Calculated properties

* cassiterite (SnO2), (001) surface, t_film = 8.1 Å: HSEsol conduction band minimum below the vacuum level 5.84 eV; vs measured: SnO2 (P42/mnm): electron affinity 4.3 eV
* Co4PdPtNi8 [P2/m]: PBE mean atomic volume 11.7 Å³/atom
* fluorite-type PtSn2 (111), t_film = 3.7 Å: WC workfunction 4.03 eV
* LiZnPS4 (100) [I-4], t_film = 11.4 Å: PBE conduction band minimum below the vacuum level 3.40 eV